DFT results

formula; symmetry; functional; result; observed
ullmannite-type NiSbSe; -; r2SCAN, from the optical spectrum; free-carrier plasma frequency ωp 2.93 eV; -
Al2 Be1 S4; I-42m, no. 121; DFT (r2SCAN); "maximum phonon frequency ω_max at the Gamma point (no NAC) 530 cm^-1; frequency of the most intense Raman mode in the 120–400 cm⁻¹ range 233 cm^-1; dS/dΩ of the strongest Raman line within 120–400 cm⁻¹ 333.2 10⁻⁹ per cm and steradian; total Raman scattering efficiency in the 120–400 cm⁻¹ range (excluding LO modes) 699.1 10⁻⁹ per cm and steradian; area of the dominant Raman band in the 120–400 cm⁻¹ window normalised to the whole-spectrum area 45 %"; -
Fe12 P7 Sc2; Pm, no. 6; DFT (r2SCAN); "density 6.41 g/cm³; E_compound − E_competing phases 0 meV/atom; cohesion energy 4.74 eV atom⁻¹; density of states at the Fermi energy 0.45 per eV per atom"; -
ThNBr (thorium nitride bromide); P4/nmm, no. 129; r2SCAN+rVV10; "density 8.52 g/cm³; E_compound − E_competing phases -339 meV/atom; cohesion energy 6.48 eV atom⁻¹"; -
CuAl2-type AgIn2; -; anisotropic Eliashberg theory in PBEsol; superconducting transition temperature from anisotropic Eliashberg theory 1.5 K; superconducting temperature 2.46 K (Al2Cu type)
ScCuSi; Pnma; r2SCAN+rVV10; "solar-weighted absorptance of a planar surface 48 %; plasmonic FOM (−Re ε/Im ε) at 633 nm 0.00; R(633 nm) 51 %; visible light transmittance of a film 10 nm thick 25 %; reflectivity difference ΔR between polarisations at λ = 633 nm 6 points; mean interband contribution to Im ε between 800 and 2500 nm 28.1"; -
Ca1 Cu4 P2; R-3m, no. 166; r2SCAN+rVV10, for the best-conducting or the mean polarisation; lowest plasmon energy (best-conducting or mean polarization) 0.81 eV; -
γ′-Fe4N; Pm-3m; DFT (PBE); theoretical VBM–CBM gap 0.00 eV; -